Calculated properties

Crystal & Symmetry & Functional & Computed largest Eg near the Fermi energy [eV] & Computed energy gap between occupied and unoccupied states [eV] \\
\hline
trigonal Mg4 S7 Se1 Zn4 & No. 156 & r²SCAN+D3(BJ)-ATM & 2.621 & 2.621 \\